Simulation summary

[DFT (r2SCAN)] Fe2AlB2 MAB phase: density = 5.88 g/cm³, energy above competing phases = 5 meV/atom, cohesive energy = 5.37 eV/atom, states at Fermi level = 0.13 per eV per atom
[DFT (r2SCAN)] V3Co [Pm-3n, cubic]: spin polarisation of the current, negative for the minority spin = 0.00 %, lowest plasma frequency of any direction = 3.56 eV, highest plasma frequency of any direction = 3.56 eV, resistivity times mean free path = 14.0 10⁻¹⁶ Ω m², resistivity times mean free path, along the best axis = 14.0 10⁻¹⁶ Ω m², resistivity times mean free path, along the worst axis = 14.0 10⁻¹⁶ Ω m²
[DFT (r2SCAN)] Cs3OsO4 [Pnma, orthorhombic]: calculated least direct gap = 0.63 eV, calculated band gap with spin-orbit coupling = 0.58 eV
[DFT-PBEsol] ScHfN [P3m1, trigonal], (10-13)-oriented surface: surface energy = 1.83 J/m2